Computed values

* ordered In0.4Ga0.6P (R3m): DFT (PBEsol) computed band gap 0.8 eV [experiment: In0.4Ga0.6P (alloy, F-43m): band gap = 1.85 eV (approximate, 30-35 nm film made by In ion implantation into GaP(111) and annealing)]
* BiGaO3 (P63/mmc): LDA (VWN) mean electron effective mass 0.30 electron masses
* Ta3Nb2VN6 (Pm), -1% biaxial strain in the (100) plane: DFT (PBE) density of states within about 0.4 eV of the Fermi level 0.118 states/eV per atom, energy relative to the unstrained cell 4.782 meV/atom, mean in-plane stress, positive in tension -7.111 GPa
* ordered In0.1Ga0.1Al0.8Sb (Cm): DFT (PBEsol) (remark: doubtful: it includes the strain energy of another functional's geometry) formation energy -0.1 eV per atom
* SmSI-type HfNCl, +2.4% biaxial strain in the (0001) plane: PBE+D3(BJ) static dielectric constant 11
* Hf4TiCN4 (R3m): PW91 (remark: doubtful: it includes the strain energy of another functional's geometry) formation energy -1.8 eV per atom
* ordered MgGe0.5Si0.5N2 (Pc), -1.6% uniaxial strain along [100]: DFT (PBEsol) mean electron effective mass 0.30 electron masses
* ordered Zr0.5Ti0.5C (R-3m): r2SCAN+SOC volume 12 Å³ per atom
* rhombohedral KNbO3 (R3m), -1% uniaxial strain along [0001]: DFT (PBE) energy relative to the unstrained cell 0.885 meV/atom, uniaxial stress, positive in tension -1.867 GPa
* Zr3Ge3N8 (C2), +1% biaxial strain in the (100) plane: DFT-LDA computed smallest direct gap 1.505 eV
* Ga3InAlN5 (Cm): DFT (PBE) mean electron effective mass 0.30 electron masses
* Nd3MnGa10 (Pmmm): DFT (PBE) lattice constant a 4.242 Å, lattice constant b 4.274 Å, lattice constant c 15.81 Å
* ScCu2InO4 (P-3m1), -1% biaxial strain in the (0001) plane: DFT (PBE) computed smallest direct gap 1.006 eV
* ordered Si0.5Ge0.5 (R3): PET-OMat-S (machine-learned potential) volume 22 Å³ per atom
* PbRuSe4 (Cmmm): DFT (PBE) density 6.418 g/cm³, mean distance to the nearest neighbour 2.546 Å, lattice constant a 8.878 Å, lattice constant b 8.959 Å, lattice constant c 4.061 Å, mean distance from the Se site to its first shell of neighbours 2.728 Å
* K2WO4 (C2/m), at 3 GPa: DFT (PBEsol) mean electron effective mass 0.57 electron masses